Computed values

Within r2SCAN meta-GGA, the Ag2HgGeSSe3 (010) surface [Cm, monoclinic] (thickness t = 4.1 Å) is found to have a valence band maximum below the vacuum level of 6.00 eV.

Na4GaI5 [C2/m, monoclinic] was studied in r²SCAN+SOC (remark: doubtful: it includes the strain energy of another functional's geometry), where its heat of formation equals -1.35 eV atom⁻¹.

the CoNi2 (0001) surface [P-3m1, trigonal] (thickness t = 12.0 Å) was studied in PBEsol+DMFT, where its largest long-lived d-shell local moment in the paramagnetic state equals 1.037 μ_B, its largest unscreened (instantaneous) d-shell local moment equals 1.675 μ_B and its quasiparticle mass renormalization equals 2.605.

MgSc4RuGa2 [R-3m, rhombohedral] was studied in vdW-DF-cx, where its D(E) averaged from about 0.4 eV below to about 0.4 eV above EF equals 0.474 states/eV per atom.